DFT results

Task: estimate the DFT (LDA) result for Fe3Al4 (space group I4/mmm, No. 139).
Answer: electronic density of states near the Fermi level (within about 0.2 eV) 0.487 states/eV per atom, spin polarization near EF 29.18 % and maximum site-projected spin moment 1.849 Bohr magnetons

Task: estimate the DFT-PBEsol result for AgAu3In (space group P-1) (remark: doubtful).
Answer: electronic density of states near the Fermi level (within about 0.2 eV) 0.287 states/eV per atom

Q: What does TPSS give for Bi3Se4 (space group R-3m, No. 166) (-3% equibiaxial strain in (0001), other strain components zero)?
A: The electronic density of states near the Fermi level (within about 0.2 eV) is 0.431 states/eV per atom.

Q: What does rMS-RPBEl give for HfCrN (space group P4/nmm, No. 129) (+1% strain applied along the [001] axis)?
A: The electronic density of states near the Fermi level (within about 0.2 eV) is 0.488 states/eV per atom, the E_strain is 1.022 meV atom⁻¹ and the longitudinal stress in uniaxial tension (+) or compression (−) is 3.377 GPa.